Simulation summary

Cd4BeTe5 (I-4) was studied in DFT-r2SCAN, where its λ (r2SCAN, 0.1 holes/atom) equals 0.33, its logarithmic average frequency of the Eliashberg function α²F(ω) from r2SCAN with 0.1 doped holes per atom equals 8.1 meV, its superconducting critical temperature Tc at a hole doping of 0.1 per atom (anisotropic theory, r2SCAN) equals 0.0 K and its r2SCAN-calculated critical temperature for superconductivity at a hole doping level of 0.1 per atom equals 0.0 K.